[r²SCAN] B20 chromium monosilicide(110) surface, top layer half a plane of Si, then Si and CrSi: work function = 4.73 eV; vs experimental value: CrSi (P213): work function = 3.47 eV (298 K)
[r²SCAN] Sc7Ge2Te2(010) surface (Imm2), top layer Sc, then Sc and Sc: work function = 3.43 eV
[r²SCAN] orthorhombic manganese phosphide(100) surface, top layer P, then Mn: work function = 5.02 eV
[r²SCAN] La2MgPt2Zn3(100) surface (Cm), top layer half a plane of La, then MgZn: work function = 3.04 eV